First-principles data

Ba2Cu2HfSe5 (space group C2/m); MACE-MPA-0 (machine-learned potential); formation energy: -1.29 eV per atom
gamma-indium(II) selenide (space group #160), +2.25% [1-100]/[11-20] shear strain; PET-OMat-S+D3(BJ) (machine-learned potential); energy relative to the unstrained cell: 0.909 meV/atom; shear stress: 0.468 GPa
zinc-blende BeS (space group F-43m), -3% biaxial strain in the (001) plane; HSE06 hybrid DFT; calculated smallest direct gap: 6.796 eV
CdPb$_3$Se$_3$Te (space group #160); HSE06 hybrid DFT; formation energy: -0.49 eV per atom
Hf4SiP (space group I422); SevenNet-0 (machine-learned potential); formation energy: -0.88 eV per atom
Sn3Ge5 (space group P-4m2), -1.5% biaxial strain in the (110) plane; HISS; volume: 26.2 Å³ per atom
Sc2TiS4 (space group Cmmm); r2SCAN meta-GGA (remark: doubtful: a missing or small moment may come from starting with too little spin, or none); electron-phonon coupling constant λ: 0.464; electrons' mean free path at 300 K: 3.264 nm
Sc$_4$P$_3$Se (space group #139); GAM; density of states within about 0.2 eV of the Fermi level: 0.242 states/eV per atom